Simulation summary

Na2EuIO6 (P21/c) | DFT (r2SCAN) | electron mass (along b) 7.1 m_e | electron mass (at 5° from a) 12 m_e | electron mass (at 5° from the normal to the ab plane) 45 m_e
ThVO4Cl (C2/m) | DFT (r2SCAN) | electron mass (at 6° from the normal to the bc plane) 2.6 m_e | electron mass (along b) 3.6 m_e | electron mass (at 6° from c) 4.0 m_e
Cs2LaAcO4 (P2/m) | DFT (r2SCAN) | electron mass (at 15° from a) 0.44 m_e | electron mass (along b) 0.61 m_e | electron mass (at 15° from the normal to the ab plane) 0.73 m_e
CsSc(CO3)2 (C2/c) | DFT (r2SCAN) | electron mass (along b) 0.90 m_e | electron mass (at 6° from the normal to the bc plane) 1.0 m_e | electron mass (at 6° from c) 2.0 m_e
KFeB4O6F3 (P21/c) | r2SCAN+U | electron mass (along c) 14 m_e
Rb3OsH7 (Fmm2) | DFT (r2SCAN) | electron mass (along b) 0.42 m_e | electron mass (along c) 2.0 m_e | electron mass (along a) 2.6 m_e
triclinic CaGe2O5 | DFT (r2SCAN) | electron mass (at 34° from b) 0.35 m_e | electron mass (at 35° from the normal to the ab plane) 0.36 m_e | electron mass (at 16° from the normal to the bc plane) 0.40 m_e
Mg2CoNpO6 (R3) | r2SCAN+U | electron mass (in the ab plane) 4.0 m_e | electron mass (along c) 4.9 m_e
AgVO(AsO4) (P21/c) | r2SCAN+U | electron mass (along c) 1.3 m_e | electron mass (normal to the bc plane) 30 m_e
CsRbAuI (R3m) | r2SCAN+rVV10 | electron mass (in the ab plane) 0.53 m_e | electron mass (along c) 0.34 m_e
Na2S (sodium monosulfide) (P63/mmc) | DFT (r2SCAN) | electron mass (in the ab plane) 0.28 m_e | electron mass (along c) 0.29 m_e
Sr3(BH4)3(BO3) (Cmc21) | DFT (r2SCAN) | electron mass (along c) 0.68 m_e | electron mass (along a) 0.81 m_e | electron mass (along b) 1.1 m_e
K2PuO2F4 (C2/m) | DFT (r2SCAN) | electron mass (along b) 16 m_e
BeSe (P-3m1) | r2SCAN+rVV10 | electron mass (in the ab plane) 0.33 m_e | electron mass (along c) 2.5 m_e
CaZn2P2 (P-3m1) | DFT (r2SCAN) | electron mass (in the ab plane) 0.25 m_e | electron mass (along c) 1.4 m_e
BaUO3 (barium uranate(IV)) (Imma) | r2SCAN+U | electron mass (along b) 2.7 m_e | electron mass (along c) 2.9 m_e | electron mass (along a) 3.9 m_e